Computed values

HgCd5Te6 (P3m1, #156) / PET-MAD-S 1.6 (machine-learned potential) / formation enthalpy: -0.52 eV atom⁻¹
Sn4Ge2Si3C3 (P1) / MACE-MPA-0 (machine-learned potential) / longitudinal sound speed in the polycrystalline material: 4.817 km/s / transverse acoustic velocity vT in polycrystalline form: 2.366 km/s / ΘD (elastic): 293.6 K
SnZrTiS2Se4 (Cm, #8) / BEEF-vdW (remark: doubtful: the cell and its end members may not have kept one structure) / TiSn2S2Se4–TiZr2S2Se4 mixing energy (C2/m endmembers as reference): 6.766 meV per atom
CaLaSe2 (P4/mmm) / PBEsol / formation enthalpy: -2.00 eV atom⁻¹